Calculated properties

## AgCoTi4 (space group P4/mmm, No. 123)
GGA-PBEsol results
minimum optical phonon frequency ω_min at the Γ point (imaginary modes negative): 96.02 cm^-1

## BiCa2Sb (space group R3m, No. 160)
PET-OMat-S (machine-learned potential) results
minimum optical phonon frequency ω_min at the Γ point (imaginary modes negative): 68.09 cm^-1

## Zr2FePd (space group P4/mmm)
PET-OMat-S (machine-learned potential) results
remark: doubtful: it relaxed to a cell whose proportions differ from the given one's by over 8%
minimum optical phonon frequency ω_min at the Γ point (imaginary modes negative): 90.17 cm^-1

## C4VWZr2 (space group R3m, No. 160)
PET-OMAD-S (machine-learned potential) results
minimum optical phonon frequency ω_min at the Γ point (imaginary modes negative): 105.8 cm^-1

## Al2Ir2NiRu3 (space group P4/mmm, No. 123)
GGA-PBEsol results
minimum optical phonon frequency ω_min at the Γ point (imaginary modes negative): 83.64 cm^-1

## Mg2GaGe (space group P21/m)
PET-MAD-S 1.6 (machine-learned potential) results
minimum optical phonon frequency ω_min at the Γ point (imaginary modes negative): 75.04 cm^-1

## MgSn4Te5 (space group R-3m, No. 166)
GGA-PBEsol results
minimum optical phonon frequency ω_min at the Γ point (imaginary modes negative): 40.12 cm^-1

## Al4RuSc5 (space group P4/mmm, No. 123)
SevenNet-0 (machine-learned potential) results
minimum optical phonon frequency ω_min at the Γ point (imaginary modes negative): 58.56 cm^-1

## NTaW (space group P31m, No. 157)
MACE-MPA-0 (machine-learned potential) results
minimum optical phonon frequency ω_min at the Γ point (imaginary modes negative): 20.30 cm^-1

## Al2Au4Sr3 (space group C2/m, No. 12)
PET-OMAD-S (machine-learned potential) results
minimum optical phonon frequency ω_min at the Γ point (imaginary modes negative): 47.97 cm^-1

## Rb2VSe5 (space group C2)
MACE-MPA-0 (machine-learned potential) results
remark: not the ground state
minimum optical phonon frequency ω_min at the Γ point (imaginary modes negative): 22.70 cm^-1

## S2SeTe2Zn5 (space group I-4m2, No. 119)
MACE-MPA-0 (machine-learned potential) results
minimum optical phonon frequency ω_min at the Γ point (imaginary modes negative): 36.33 cm^-1

## TaVW4 (space group P4/mmm)
GGA-PBEsol results
minimum optical phonon frequency ω_min at the Γ point (imaginary modes negative): 82.54 cm^-1

## Ag4Al5 (space group I4/mmm)
EAM (force field) results
minimum optical phonon frequency ω_min at the Γ point (imaginary modes negative): 87.07 cm^-1

## Al2MnV (space group F-43m, No. 216)
GGA-PBEsol results
minimum optical phonon frequency ω_min at the Γ point (imaginary modes negative): 212.2 cm^-1

## CoCu5Ni2 (space group R3m, No. 160)
GGA-PBEsol results
minimum optical phonon frequency ω_min at the Γ point (imaginary modes negative): 49.55 cm^-1